Simulation summary

formula & space group & case & method & result & observed \\
\hline
AlIn₃N₂Sb₂ & No. 35 & at 2 GPa & DFT-r2SCAN & a-axis length 6.701 Å; lattice parameter b 8.521 Å; lattice constant c 6.050 Å; crystal density 6.180 g/cc; mean distance to the closest neighbouring atom 2.215 Å; shortest N–X distance (X in the first shell) 1.846 Å & - \\
CaCNP & No. 160 & - & DFT-PBEsol & a-axis length 4.048 Å; lattice constant c 16.35 Å; crystal density 2.084 g/cc; mean distance to the closest neighbouring atom 1.657 Å & - \\
Mn₂IrBa₃O₉ & No. 160 & -1.5% biaxial strain in the (0001) plane & DFT-PBEsol & a-axis length 5.539 Å; lattice constant c 21.55 Å; crystal density 7.465 g/cc; mean distance to the closest neighbouring atom 2.086 Å; shortest Ba–X distance (X in the first shell) 2.769 Å; maximum distance from Ba to its first-shell neighbors 3.498 Å & - \\
TiGeSi₂O₈ & No. 71 & - & DFT-r2SCAN & a-axis length 5.593 Å; lattice parameter b 6.122 Å; lattice constant c 6.198 Å; crystal density 4.768 g/cc; mean distance to the closest neighbouring atom 1.812 Å & - \\
Sc4InB2N7 & Cm & - & DFT-PBE & a-axis length 13.46 Å; lattice parameter b 3.017 Å; lattice constant c 8.387 Å; crystal density 4.150 g/cc; mean distance to the closest neighbouring atom 1.869 Å; lattice parameter β (conventional cell) 103.1 ° & - \\
TaLaMg₂O₆ & No. 148 & +1% biaxial strain in the (0001) plane & DFT-PBEsol & a-axis length 5.622 Å; lattice constant c 14.18 Å; crystal density 5.961 g/cc; mean distance to the closest neighbouring atom 2.052 Å; shortest La–X distance (X in the first shell) 2.409 Å; maximum distance from La to its first-shell neighbors 2.409 Å & - \\
NbYO₄ & No. 115 & - & DFT-r2SCAN & a-axis length 3.571 Å; lattice constant c 5.395 Å; crystal density 5.934 g/cc; mean distance to the closest neighbouring atom 2.093 Å & NbYO4 (C2/c): density 5.52 g/cm³ \\
SnHf₃O₈ & No. 38 & +3.6% biaxial strain in the (001) plane & DFT (LDA) & a-axis length 3.642 Å; lattice parameter b 7.358 Å; lattice constant c 10.15 Å; crystal density 9.552 g/cc; mean distance to the closest neighbouring atom 2.067 Å; shortest Sn–X distance (X in the first shell) 2.062 Å & - \\
NbRuN2 & P-6 & at 3 GPa & DFT-PBEsol & a-axis length 5.097 Å; lattice constant c 5.694 Å; crystal density 8.633 g/cc; mean distance to the closest neighbouring atom 2.007 Å; shortest Nb–X distance (X in the first shell) 2.122 Å; maximum distance from Nb to its first-shell neighbors 2.148 Å & - \\
TiZrSe₄ & No. 10 & +0.75% biaxial strain in the (100) plane & r2SCAN+D3(BJ) & a-axis length 6.058 Å; lattice parameter b 3.698 Å; lattice constant c 6.408 Å; crystal density 5.263 g/cc; mean distance to the closest neighbouring atom 2.596 Å; shortest Ti–X distance (X in the first shell) 2.579 Å & - \\
CrFeO3 & R3c & +2% biaxial strain in the (0001) plane & DFT-PBE & a-axis length 5.117 Å; lattice constant c 13.35 Å; crystal density 5.128 g/cc; mean distance to the closest neighbouring atom 1.967 Å; shortest Fe–X distance (X in the first shell) 1.966 Å; maximum distance from Fe to its first-shell neighbors 2.170 Å & unstrained CrFeO3 (R-3c): density 5 g/cm³ \\
Cu₃AgCo & No. 44 & -1.5% uniaxial strain along [010] & DFT-PBE & a-axis length 2.658 Å; lattice parameter b 3.607 Å; lattice constant c 13.55 Å; crystal density 9.133 g/cc; mean distance to the closest neighbouring atom 2.551 Å; shortest Ag–X distance (X in the first shell) 2.658 Å & - \\